DFT (r2SCAN) predicts that TaNi₆Cd (P4/mmm, No. 123) has a reflectance at 589 nm of 65.17 %, an extinction coefficient at 589 nm of 4.236, a refractive index at 193 nm of 1.175 and an extinction coefficient at 193 nm of 2.073. optB88-vdW gives Pd₃Ag₂Bi (Cmmm, No. 65) a computed band gap of 0.0 eV. WC predicts that Zn₄SSe₂Te (Pmm2, No. 25) has an electron effective mass of 0.10 m_e. DFT (PBEsol) predicts that Al₃Te₂Se₂ (C2/m, No. 12) has a volume of 23 Å³/atom.